First-principles data

According to rev-vdW-DF2, the reaction CH3C(CH2)(CH3)N* → CH3C(CH2)CH3* + N* on Mo/N-terminated β-Mo2N(001) has a carbon-nitrogen distance in the activated complex (bond being broken) of 2.22 Å, an imaginary frequency of the transition state (magnitude, rigid slab) of 359 cm-1, a total net Bader charge of the adsorbed species in the TS geometry of -1.23 e and a zero-point energy contribution to the forward activation barrier of -0.07 eV.